DFT results

With r²SCAN, we obtain for ordered Mo3Ge0.25Si0.75 [Pmmm] an average volume per atom of 14.7 A^3/atom.